Simulation summary

Within r2SCAN+rVV10, tetrakis(ethylmethylamido)hafnium adsorbed on Cl-covered m-HfO2(-111) (terminal: 2.3 nm⁻², bridging: 6.9 nm⁻²) (1.31 nm² periodic slab model) (remark: not checked against measurements; includes the strain of a crowded layer) is found to have an adsorption energy for molecular (undissociated) adsorption, negative if favorable of -0.82 eV.